Calculations on O4 Pb1 Zr1 in I4_1md with MACE-MPA-0+D3(BJ) (machine-learned potential) (remark: without LO-TO splitting) yield a highest phonon wavenumber at q = 0 (without LO–TO splitting) of 683 cm-1.

With DFT-PBEsol, we obtain for MgBe2Te3 in Cc (remark: without LO-TO splitting) a highest phonon wavenumber at q = 0 (without LO–TO splitting) of 467 cm-1.

With PET-OMat-S (machine-learned potential), we obtain for NbMo4 in I4/m (remark: without LO-TO splitting) a highest phonon wavenumber at q = 0 (without LO–TO splitting) of 257 cm-1.

With DFT-PBEsol, we obtain for Zn3S2Te in P63mc (remark: without LO-TO splitting) a highest phonon wavenumber at q = 0 (without LO–TO splitting) of 333 cm-1.

Calculations on Ni2 Sn3 in R-3c with DFT (LDA) (remark: without LO-TO splitting) yield a highest phonon wavenumber at q = 0 (without LO–TO splitting) of 248 cm-1.

With PET-MAD-S 1.6 (machine-learned potential), we obtain for Ag1 P1 Se1 in Pnma (remark: without LO-TO splitting) a highest phonon wavenumber at q = 0 (without LO–TO splitting) of 405 cm-1.

Calculations on Ag1 Au1 Zr6 in I4/mmm with DFT-PBEsol (remark: without LO-TO splitting) yield a highest phonon wavenumber at q = 0 (without LO–TO splitting) of 205 cm-1.

Calculations on Al2 Ca1 Mg1 Pt2 in P-3m1 with DFT-PBEsol (remark: without LO-TO splitting) yield a highest phonon wavenumber at q = 0 (without LO–TO splitting) of 348 cm-1.